Calculated properties

Within r2SCAN+rVV10, a free-standing (010) film of 6 cation layers cut from monoclinic (P21/c) ZrO2 (with 2 H2O taken up on each face per 27 Å² cell) (remark: not checked against measurements; sensitive to the arrangement of H) is found to have an effective coordination number in cation layer 1 (counted from the face with the higher vacuum level) of 6.9, an effective coordination number in cation layer 2 (counted from the face with the higher vacuum level) of 6.7, an effective coordination number in cation layer 3 (counted from the face with the higher vacuum level) of 6.7, an effective coordination number in cation layer 4 (counted from the face with the higher vacuum level) of 6.7, an effective coordination number in cation layer 5 (counted from the face with the higher vacuum level) of 6.7 and an effective coordination number in cation layer 6 (counted from the face with the higher vacuum level) of 6.8.

Within r2SCAN+rVV10, a slab model of the monoclinic HfO₂ (1̄11) surface (P21/c, free-standing, 5 cation layers) (1×2 in-plane supercell, unpassivated) (remark: not checked against measurements) is found to have an effective coordination number in cation layer 1 (counted from the surface, mean of both faces) of 5.8, an effective coordination number in cation layer 2 (counted from the surface, mean of both faces) of 6.8 and an effective coordination number in cation layer 3 (counted from the surface, mean of both faces) of 6.7.

a freestanding (001)-oriented Hf₀.₅Zr₀.₅O₂ thin film 6 cation layers thick, cut from the ferroelectric orthorhombic Pca2_1 phase (1 × (F⁻ adsorbate on the positive side, substitutional F at an O site on the negative side) per 26 Å² cell, Hf and Zr occupying alternate planes, polar along c) was studied in r2SCAN+rVV10 (remark: not checked against measurements), where its effective coordination number in cation layer 1 (counted from the polarization's positive face) equals 5.3, its effective coordination number in cation layer 2 (counted from the polarization's positive face) equals 6.9, its effective coordination number in cation layer 3 (counted from the polarization's positive face) equals 6.8, its effective coordination number in cation layer 4 (counted from the polarization's positive face) equals 6.8, its effective coordination number in cation layer 5 (counted from the polarization's positive face) equals 6.7 and its effective coordination number in cation layer 6 (counted from the polarization's positive face) equals 5.8.